Calculated properties

HSE06 ΔSCF on r²SCAN+rVV10 geometries predicts that a surface N atom (bonded to 2 Si, and to C of the adsorbate; 0.3 Å below the adsorbate-free surface's top heavy atom; one of 2 alike) beside intact adsorbed aniline on clean β-Si3N4(0001) surface (θ = 0.67 nm⁻²) (remark: its lab check passed, but had no case like this; the surface is metastable, as it has a lower form) has a N 1s BE (vs. E_vac of the adsorbate-free surface, one-point calibration to experiment) of 402.99 eV and a N 1s CLS relative to the substrate component of 0.33 eV. r²SCAN ΔSCF on r²SCAN+rVV10 geometries gives an N atom (in C12H31AlN3; bonded to 2 C and Al; accepting an H bond from O) of reacted Al(NEt2)3 (turned into C12H31AlN3 (with H from the slab, on O)) on silanol-terminated SiO2 (α-cristobalite, (101) face) with 4.9 single ≡Si–OH sites per nm² (θ = 0.61 nm⁻²) (remark: its lab check passed, but had no case like this; other products may be lower) a N 1s BE (vs. E_vac of the adsorbate-free surface, one-point calibration to experiment) of 403.48 eV.